Computed values

[DFT (r2SCAN)] trigonal Sn5Se7 [P-3m1]: electronic density of states near the Fermi level (within about 0.4 eV) = 0.413 states/eV per atom
[DFT (PBEsol)] orthorhombic ordered ZnSe0.25S0.25Te0.5 [Ama2]: harmonic mean of the directional hole effective masses = 0.233 m₀, E − E(I-4 ordering) = 7.593 meV/atom
[DFT (r2SCAN)] rhombohedral FeMgCl6 [R-3]: atomic volume = 22 Å3/atom
[WC] hexagonal RuSrO3 [P6_3mc], at 15 GPa: electronic density of states near the Fermi level (within about 0.2 eV) = 0.678 states/eV per atom
[DFT (LDA)] cubic HgAgCr4Se8 [F-43m]: enthalpy of formation = -0.3 eV atom⁻¹
[DFT (r2SCAN)] rhombohedral In3ScSr2O8 [R-3m] (remark: doubtful): harmonic mean of the directional hole effective masses = 2.202 m₀
[r2SCAN+D4] C20H10N2 [P-1], at 4.5 GPa: electron band mass = 1.93 m₀
[DFT (r2SCAN)] rhombohedral ZrPbO3 [R-3], +1.5% uniaxial strain along [0001]: electron band mass = 0.95 m₀
[MACE-MPA-0 (machine-learned potential)] Al3S4 [C2/m]: atomic volume = 17 Å3/atom
[DFT (PBEsol)] W2MoCo3 [Pmm2], +2.4% biaxial strain in the (010) plane, other dimensions held: computed energy band gap = 0.0 eV
[PET-MAD-S 1.6 (machine-learned potential)] hexagonal InGeP [P6_3mc]: atomic volume = 22 Å3/atom
[DFT (PBEsol)] Mg5RhCu [P4/mmm]: electronic density of states near the Fermi level (within about 0.2 eV) = 0.404 states/eV per atom, Hill-averaged shear modulus GH = 26.83 GPa, Hill-averaged Young's modulus = 70.04 GPa, elastic tensor component C11 = 105.8 GPa, elastic tensor component C12 = 25.86 GPa, elastic tensor component C13 = 49.66 GPa